First-principles data

ωB97M-V//ωB97X-D3(BJ) run on insertion TiF4(g) + SiCl2(g) → Ti(SiCl2F)F3(g) (remark: this method missed its lab check on transition metals' reaction enthalpies) finished: enthalpy of reaction at 298 K = -75.9 kJ mol⁻¹, reaction Gibbs free energy (T = 100 °C, p = 1 bar) = -21.2 kJ mol⁻¹, reaction Gibbs free energy (T = 200 °C, p = 1 bar) = -5.3 kJ mol⁻¹, reaction Gibbs free energy (T = 300 °C, p = 1 bar) = 10.7 kJ mol⁻¹, reaction Gibbs free energy (T = 400 °C, p = 1 bar) = 26.7 kJ mol⁻¹
PBE0-D3(BJ)//ωB97X-D3(BJ) run on gas-phase protolysis CoCp(CO)2 + HCl → CoCl(CO)2 + CpH (remark: the same calculation in ωB97M-V missed its lab check on transition metals' reaction enthalpies) finished: enthalpy of reaction at 298 K = 37.3 kJ mol⁻¹
PW6B95-D3(BJ)//ωB97X-D3(BJ) run on the gas-phase ligand exchange SiCl4 + SiH(CH3)3 → SiHCl3 + SiCl(CH3)3 (remark: not checked against measurements) finished: enthalpy of reaction at 298 K = -27.1 kJ mol⁻¹
CCSD(T)//ωB97X-D3(BJ) run on gas-phase protolysis Ni(CH2CHCH2)Cp + CH3OH → Ni(CH2CHCH2)(CH3O) + CpH (remark: the same calculation in ωB97M-V missed its lab check on transition metals' reaction enthalpies; a large T1 diagnostic) finished: enthalpy of reaction at 298 K = 150.8 kJ mol⁻¹
r2SCAN+rVV10//PBE0-D3(BJ) run on gas-phase reaction AlH(CH3)F → Al(CH2)F + H2 (remark: not checked against measurements) finished: reaction enthalpy at 298 K = 303.7 kJ mol⁻¹
ωB97M-V//ωB97X-D3(BJ) run on bimolecular gas-phase exchange SiBr4 + AlCl3 → SiBr3Cl + AlBrCl2 (remark: not checked against measurements) finished: enthalpy of reaction at 298 K = -4.7 kJ mol⁻¹, reaction Gibbs free energy (T = 100 °C, p = 1 bar) = -12.9 kJ mol⁻¹, reaction Gibbs free energy (T = 200 °C, p = 1 bar) = -15.2 kJ mol⁻¹, reaction Gibbs free energy (T = 300 °C, p = 1 bar) = -17.6 kJ mol⁻¹, reaction Gibbs free energy (T = 400 °C, p = 1 bar) = -19.9 kJ mol⁻¹
RPBE//PBE0-D3(BJ) run on gas-phase reaction Hf(N(CH3)2)3Cp → Hf(N(CH3)2)2(CH3N)Cp + CH3 (remark: not checked against measurements) finished: reaction enthalpy at 298 K = 260.4 kJ mol⁻¹
r2SCAN-D4//PBE0-D3(BJ) run on gas-phase reaction Al(vinyl)3 → AlH(vinyl)2 + C2H2 (remark: not checked against measurements) finished: reaction enthalpy at 298 K = 193.5 kJ mol⁻¹